Computed values

With DFT (r2SCAN), we obtain for Y6Rh5Au [No. 65] a calculated band gap with spin-orbit coupling of 0.00 eV.